DFT results

Within DFT-PBEsol, rhombohedral Sc3InSi4O14 (No. 166) is found to have a static dielectric constant ε0 of 31.7. Within DFT-HSE06, Nb incorporated on the Ta sublattice (site 3 of 5) in rhombohedral Ta5Ti3C8 (No. 160) (20% Nb-doped) is found to have an electronic density of states near the Fermi level (within about 0.4 eV) of 0.235 states/eV per atom.